Simulation summary

crystal  space group  functional  result
VKH2Cl8  #2  r2SCAN+rVV10  nearest neighbours (H–Cl) 1.31 Å; nearest neighbours (V–Cl) 2.25 Å; nearest neighbours (K–Cl) 3.10 Å
La4YTe5  I4/mmm  r2SCAN+rVV10  nearest neighbours (Y–Te) 3.05 Å; nearest neighbours (La–Te) 3.21 Å
AlGa6Sr12  #204  DFT (r2SCAN)  nearest neighbours (Ga–Ga) 2.50 Å; nearest neighbours (Sr–Ga) 3.23 Å; nearest neighbours (Sr–Al) 3.90 Å
Rb2OsO2F4  C2/m  DFT (r2SCAN)  nearest neighbours (Os–O) 1.74 Å; nearest neighbours (Os–F) 1.98 Å; nearest neighbours (Rb–F) 2.95 Å
CoIr5Ga4  P4/mmm  DFT (r2SCAN)  nearest neighbours (Ir–Ga) 2.56 Å; nearest neighbours (Co–Ir) 2.61 Å
BiYSe3  #11  r2SCAN+rVV10  nearest neighbours (Y–Se) 2.80 Å; nearest neighbours (Bi–Se) 2.82 Å
Pu2AgF8  #2  r2SCAN+U  nearest neighbours (Pu–F) 2.25 Å; nearest neighbours (Ag–F) 2.39 Å
WTiGe  #62  DFT (r2SCAN)  nearest neighbours (W–Ge) 2.54 Å; nearest neighbours (Ti–Ge) 2.63 Å
InCu2  #227  DFT (r2SCAN)  nearest neighbours (Cu–Cu) 2.49 Å; nearest neighbours (Cu–In) 2.92 Å
CsTlRhCl6  P312  r2SCAN+rVV10  nearest neighbours (Rh–Cl) 2.34 Å; nearest neighbours (Tl–Cl) 2.86 Å; nearest neighbours (Cs–Cl) 3.41 Å
MgAg2Cd  Fm-3m  DFT (r2SCAN)  nearest neighbours (Ag–Cd) 2.88 Å; nearest neighbours (Mg–Ag) 2.88 Å
SnPd2Ba  #194  DFT (r2SCAN)  nearest neighbours (Pd–Sn) 2.72 Å; nearest neighbours (Ba–Pd) 3.26 Å
In4IrRh  #123  DFT (r2SCAN)  nearest neighbours (Ir–In) 2.75 Å; nearest neighbours (Rh–In) 2.75 Å
Au2Ag2Ca3  #65  DFT (r2SCAN)  nearest neighbours (Ag–Au) 2.83 Å; nearest neighbours (Au–Au) 2.83 Å; nearest neighbours (Ca–Au) 2.97 Å; nearest neighbours (Ca–Ag) 3.23 Å
Cs3SbSeS3  #161  r2SCAN+rVV10  nearest neighbours (Sb–S) 2.36 Å; nearest neighbours (Sb–Se) 2.48 Å; nearest neighbours (Cs–S) 3.46 Å
Au2La5O2  #69  r2SCAN+rVV10  nearest neighbours (La–O) 2.36 Å; nearest neighbours (La–Au) 2.95 Å
ZnNaCsH4  #11  DFT (r2SCAN)  nearest neighbours (Zn–H) 1.63 Å; nearest neighbours (Na–H) 2.32 Å; nearest neighbours (Cs–H) 2.89 Å
C12H9N2O5PV  #11  r2SCAN+rVV10  nearest neighbours (H–O) 0.99 Å; nearest neighbours (H–C) 1.08 Å; nearest neighbours (N–C) 1.32 Å; nearest neighbours (C–C) 1.36 Å; nearest neighbours (P–O) 1.52 Å; nearest neighbours (V–O) 1.62 Å
ScBaSi  #129  DFT (r2SCAN)  nearest neighbours (Sc–Si) 2.78 Å; nearest neighbours (Ba–Si) 3.50 Å
Nb2TaTe4S2  #156  r2SCAN+rVV10  nearest neighbours (Ta–S) 2.53 Å; nearest neighbours (Nb–Te) 2.78 Å
Cs2CaTe2O6  #166  DFT (r2SCAN)  nearest neighbours (Te–O) 1.87 Å; nearest neighbours (Ca–O) 2.40 Å; nearest neighbours (Cs–O) 3.12 Å
RhIrZn2  Fm-3m  DFT (r2SCAN)  nearest neighbours (Ir–Zn) 2.59 Å; nearest neighbours (Rh–Zn) 2.59 Å
NiAgSe4  #13  DFT (r2SCAN)  nearest neighbours (Ni–Se) 2.31 Å; nearest neighbours (Ag–Se) 2.62 Å
ZrTi2Pd4As4  Pm  DFT (r2SCAN)  nearest neighbours (Pd–As) 2.43 Å; nearest neighbours (Ti–As) 2.64 Å; nearest neighbours (Zr–As) 2.66 Å
AuK5O2I2  #55  r2SCAN+rVV10  nearest neighbours (Au–O) 2.02 Å; nearest neighbours (K–O) 2.61 Å; nearest neighbours (K–I) 3.51 Å
SnCs2Sb2S6  #147  r2SCAN+rVV10  nearest neighbours (Sb–S) 2.44 Å; nearest neighbours (Sn–S) 2.58 Å; nearest neighbours (Cs–S) 3.57 Å
In5PtMg  #123  DFT (r2SCAN)  nearest neighbours (Pt–In) 2.80 Å; nearest neighbours (In–In) 3.16 Å; nearest neighbours (Mg–In) 3.21 Å
C5H11NO2S  C2/c  r2SCAN+rVV10  nearest neighbours (H–N) 1.04 Å; nearest neighbours (C–H) 1.09 Å; nearest neighbours (C–O) 1.25 Å; nearest neighbours (C–S) 1.80 Å
SrRb2P4O12  #82  DFT (r2SCAN)  nearest neighbours (P–O) 1.48 Å; nearest neighbours (Sr–O) 2.54 Å; nearest neighbours (Rb–O) 2.88 Å
Sn2Pt9Mo  #123  DFT (r2SCAN)  nearest neighbours (Mo–Pt) 2.76 Å; nearest neighbours (Pt–Pt) 2.76 Å; nearest neighbours (Pt–Sn) 2.82 Å
PaLiNaCl6  #163  r2SCAN+rVV10  nearest neighbours (Li–Cl) 2.57 Å; nearest neighbours (Pa–Cl) 2.65 Å; nearest neighbours (Na–Cl) 2.79 Å
PtCa3  #62  DFT (r2SCAN)  nearest neighbours (Ca–Pt) 2.85 Å